Calculations on an H atom (neighbours Ga at 1.55 Å (which has 3 O); nearest O at 2.46 and 2.50 Å) at an O vacancy with one H 2.5 Å away (charge +1; as H on metal; the missing O was bonded to 3 Ga; the metals nearest to the vacant site are Ga at 1.8 Å, Ga at 2.2 Å, Ga at 2.3 Å, Zn at 2.8 Å and Ga at 3.1 Å) in a-In–Ga–Zn–O with cation ratio In:Ga:Zn = 1:4:1 with DFT-r2SCAN (remark: such values missed their lab check, which had only other elements; a learned potential made the glass) yield a C_Q (e²qQ/h) of ²H of 0.084 MHz and a η (EFG) of 0.07.
Calculations on an H atom (neighbours Ga at 1.55 Å (which has 3 O), In at 2.41 Å (5 O); nearest O at 2.61 and 2.65 Å) at an O vacancy holding two H (charge 0; as two H on metals; the missing O was bonded to 2 In and 2 Ga; nearest metals Ga at 1.8 Å, In at 2.3 Å, Ga at 2.5 Å, In at 2.6 Å and Ga at 3.5 Å) in amorphous indium-gallium oxide (3:1 In:Ga) with DFT-r2SCAN (remark: such values missed their lab check, which had only other elements; a learned potential made the glass) yield a C_Q (e²qQ/h) of ²H of 0.081 MHz and a η (EFG) of 0.14.